Computed values

We ran DFT-r2SCAN on tetragonal NaAlSe2 (space group I4/mcm) and found that its high-frequency edge of the phonon DOS is 441 cm^-1, its mean vibrational frequency is 171 cm^-1, its Debye temp. (from avg. phonon frequency) is 328 K, its width of the largest phonon bandgap is 79 cm^-1, its ZPE is 31.8 meV per atom and its mass-specific isochoric heat capacity at 298 K is 0.445 J/(g K).
We ran DFT-r2SCAN on cubic MnV4Se8 (space group F-43m) and found that its high-frequency edge of the phonon DOS is 322 cm^-1, its maximum ω_LO(Γ) is 320 cm^-1, its mean vibrational frequency is 175 cm^-1, its Debye temp. (from avg. phonon frequency) is 336 K, its width of the largest phonon bandgap is 20 cm^-1 and its ZPE is 32.5 meV per atom.
We ran DFT-r2SCAN on kappa-Zr9Mo4Co and found that its high-frequency edge of the phonon DOS is 245 cm^-1, its mean vibrational frequency is 151 cm^-1, its Debye temp. (from avg. phonon frequency) is 290 K, its width of the largest phonon bandgap is 0 cm^-1, its ZPE is 28.1 meV per atom and its mass-specific isochoric heat capacity at 298 K is 0.263 J/(g K).
We ran DFT-r2SCAN on monoclinic GdMoO4F (space group P2_1/c) and found that its high-frequency edge of the phonon DOS is 988 cm^-1, its mean vibrational frequency is 351 cm^-1, its Debye temp. (from avg. phonon frequency) is 674 K, its width of the largest phonon bandgap is 255 cm^-1, its ZPE is 65.3 meV per atom and its mass-specific isochoric heat capacity at 298 K is 0.400 J/(g K).
We ran r2SCAN+rVV10 on orthorhombic yttrium sesquiselenide (Y2Se3) (space group Fddd) and found that its high-frequency edge of the phonon DOS is 250 cm^-1, its maximum ω_LO(Γ) is 250 cm^-1, its mean vibrational frequency is 141 cm^-1, its Debye temp. (from avg. phonon frequency) is 270 K, its width of the largest phonon bandgap is 0 cm^-1 and its ZPE is 26.2 meV per atom.
When orthorhombic TaMnP (space group Pnma) is calculated with DFT-r2SCAN, the high-frequency edge of the phonon DOS is 425 cm^-1, the mean vibrational frequency is 240 cm^-1, the Debye temp. (from avg. phonon frequency) is 460 K, the width of the largest phonon bandgap is 75 cm^-1, the ZPE is 44.6 meV per atom and the mass-specific isochoric heat capacity at 298 K is 0.247 J/(g K).
When tetragonal La2SnO2 (space group I4/mmm) is calculated with DFT-r2SCAN (remark: has imaginary modes; may be too low, without LO-TO splitting), the high-frequency edge of the phonon DOS is 538 cm^-1.
When cubic Hf3Zn3C (space group Fd-3m) is calculated with DFT-r2SCAN, the high-frequency edge of the phonon DOS is 595 cm^-1, the mean vibrational frequency is 198 cm^-1, the Debye temp. (from avg. phonon frequency) is 379 K, the width of the largest phonon bandgap is 279 cm^-1, the ZPE is 36.8 meV per atom and the mass-specific isochoric heat capacity at 298 K is 0.213 J/(g K).
When rhombohedral BaNb2O3(PO4)2 (space group R-3c) is calculated with DFT-r2SCAN, the high-frequency edge of the phonon DOS is 1191 cm^-1, the mean vibrational frequency is 443 cm^-1, the Debye temp. (from avg. phonon frequency) is 850 K, the width of the largest phonon bandgap is 14 cm^-1, the ZPE is 82.4 meV per atom and the mass-specific isochoric heat capacity at 298 K is 0.491 J/(g K).
We ran DFT-r2SCAN on orthorhombic MnInCrSe3 (space group Cmcm) and found that its high-frequency edge of the phonon DOS is 282 cm^-1, its mean vibrational frequency is 134 cm^-1, its Debye temp. (from avg. phonon frequency) is 258 K, its width of the largest phonon bandgap is 12 cm^-1, its ZPE is 25.0 meV per atom and its mass-specific isochoric heat capacity at 298 K is 0.312 J/(g K).
When triclinic MgW4O12 (space group P1) is calculated with r2SCAN+U, the high-frequency edge of the phonon DOS is 972 cm^-1, the maximum ω_LO(Γ) is 972 cm^-1, the mean vibrational frequency is 383 cm^-1, the Debye temp. (from avg. phonon frequency) is 735 K, the width of the largest phonon bandgap is 61 cm^-1 and the ZPE is 71.2 meV per atom.
We ran r2SCAN+rVV10 on orthorhombic Ag2SnSe3 (space group Imm2) (remark: has imaginary modes; may be too low, without LO-TO splitting) and found that its high-frequency edge of the phonon DOS is 253 cm^-1.